Calculated properties

rev-vdW-DF2 gives the reaction SiClF2* → SiClF* + F* on Si-terminated tetragonal MoSi2(112) (remark: not checked against measurements) an energy of reaction with all species adsorbed separately of -0.10 eV. r2SCAN+rVV10//rev-vdW-DF2 gives CH3C(CH2)CHC(CH2)(CH3)O(a) → CH3C(CH)CH2(a) + CH3C(CH2)O(a) on the ruthenium (10-15) surface (remark: not checked against measurements) an energy of reaction with all species adsorbed separately of -0.85 eV. rev-vdW-DF2//r2SCAN+rVV10 gives the reaction C6H6N* + H2O → aniline + OH* at a full inhibitor layer of aniline (bound by aniline + OH* → C6H6N* + H2O; 4.2 per nm²) on Cu2O(100) with 5.6 bridging OH per nm² (a model of copper's native oxide) (1.43 nm² cell) (remark: r2SCAN+rVV10 missed its lab check on layers' densities and losses) a reaction energy from the separated reactants to the separated products of 0.52 eV. RPBE//rev-vdW-DF2 gives the reaction AlF* + H* → Al* + HF* on Rh(111) (remark: this method puts whole depositions too far uphill) an energy of reaction with all species adsorbed separately of 2.29 eV. rev-vdW-DF2 predicts that the decomposition of surface-bound CHCHC(C)O to surface-bound CCHC(C)O and hydrogen adatom on Mo(321) (remark: not checked against measurements) has an energy of reaction with all species adsorbed separately of -0.33 eV. rev-vdW-DF2 gives the reaction Rh(acac)(CO)2* → Rh(acac)(CO)* + CO* on Si-terminated MnP-type RhSi(011) (axes b < a < c) (acac: acetylacetonate) (remark: this method puts whole depositions too far uphill) an energy of reaction with all species adsorbed separately of -0.27 eV. RPBE//rev-vdW-DF2 gives the reaction cyclo[CH2CH2CH2CHCH]* → cyclo[CH2CH2CHCHCH]* + H* on N-terminated ε-TaN(10-11) (remark: not checked against measurements) an energy of reaction with all species adsorbed separately of -0.40 eV. r2SCAN+rVV10 gives the reaction N-H* + Ru(EtCp)2 → N-Ru(EtCp)* + EtCpH (Ru(EtCp)2 = bis(ethylcyclopentadienyl)ruthenium) at a full inhibitor layer of butylamine (bound by BuNH2 → C4H11N*; 1.7 per nm²) on amorphous Si3N4 with 4.3 NH2 and 4.3 NH per 100 Å² of surface (cell footprint 1.16 nm²) (remark: not checked against measurements; its edge-sharing tetrahedra may be unusually reactive; one patch of a glass that a learned potential made; the slab has a lower form) a ΔE, separated reactants → adsorbed products of 0.98 eV and a reaction energy from the separated reactants to the separated products of 1.95 eV. r2SCAN+rVV10 predicts that the reaction O-H* + Hf(NMe2)4 → O-Hf(NMe2)3* + HNMe2 (Hf(NMe2)4 = tetrakis(dimethylamido)hafnium) at a full inhibitor layer of trichloro(propyl)silane (bound by Si(nPr)Cl3 + H* → SiC3H7Cl2* + HCl; 2.5 per nm²) on amorphous HfO2 with 6.7 OH per nm² (1.19 nm² cell) (remark: not checked against measurements; a surface atom is drawn up, over an unknown barrier; one patch of a glass that a learned potential made; other bonds change too) has a ΔE, separated reactants → adsorbed products of -0.78 eV. rev-vdW-DF2 predicts that the reaction O2* → 2 O* on Ir(111) precovered with 1.2 (MeCp) per nm² (1.61 nm² of surface per periodic cell) (remark: not checked against measurements) has an energy of reaction with all species adsorbed separately of -2.25 eV. rev-vdW-DF2//r2SCAN+rVV10 predicts that the reaction SiH2Cl* → SiH* + HCl(g) (elimination from an adsorbed fragment; the group's Cl leaves with one of its own H atoms) at the two atoms of one dimer (Ge-SiH2Cl and Ge-H) on otherwise H-covered Ge(001)-2×1 (2.56 nm² cell) (remark: not checked against measurements) has a ΔE_rxn (separated products) of 2.54 eV, an E_rxn, adsorbed final state, no desorption of 2.30 eV and an energy needed to release the adsorbed product into the gas phase of 0.24 eV. r2SCAN+rVV10//rev-vdW-DF2 gives surface decomposition of CHOH* to HCO* + H* on the Si termination of CoSi2(111) (remark: not checked against measurements) an energy of reaction with all species adsorbed separately of -0.61 eV. ωB97M-V//r2SCAN+rVV10 gives the reaction SnCl4(g) → SnCl3* + Cl* (dissociative adsorption) at two neighbouring rebonded atoms at a step's foot (bare Si and bare Si) on otherwise H-covered Si(001)-2×1 with rebonded SB steps (4.73 nm² cell) (remark: not checked against measurements) a ΔE_rxn from the separated reactants to the product of -3.88 eV. HSE06-D3(BJ)//r2SCAN+rVV10 predicts that the etch step (*Si)SiF3 + F(g) → *Si• + SiF4(g) (F• breaking the last Si-Si back bond; once the site has reacted with 2 F2) on Si0.5Ge0.5(100)-(2×1), with one F on each dimer atom (Si site starting with three Si–F bonds (1.56, 1.59, 1.60 Å) and one Si–Si bond (2.34 Å), 1.22 nm² periodic cell) (remark: not checked against measurements; its electronic state is in doubt; one random arrangement of the alloy) has a reaction energy from the separated reactants to the adsorbed products, before desorption of -4.55 eV and an energy of the desorbed gaseous product relative to its adsorbed state of 0.49 eV. rev-vdW-DF2 predicts that the reaction Ti(CH3)Cp2* → TiCp2* + CH3* on Al-terminated Al3Ti(110) (remark: this method puts whole depositions too far uphill; a bond is so stretched that an adsorbate may be little more than its pieces) has an energy of reaction with all species adsorbed separately of 0.22 eV. optB88-vdW//r2SCAN+rVV10 predicts that the reaction [C2H2N3]* + Ru(tmm)(CO)3 → [C2H2N3]Ru(tmm)(CO)2* + CO (Ru(tmm)(CO)3 = tricarbonyl(trimethylenemethane)ruthenium) at a full inhibitor layer of 1,2,4-triazole (bound by triazole + OH* → C2H2N3* + H2O; 3.4 per nm²), less one molecule per cell, on amorphous SiO2 surface with an OH density of 4.1 nm⁻² (cell footprint 1.45 nm²) (remark: not checked against measurements; one patch of a glass that a learned potential made; the slab has a lower form) has a ΔE, separated reactants → adsorbed products of 0.15 eV and a reaction energy from the separated reactants to the separated products of 0.42 eV.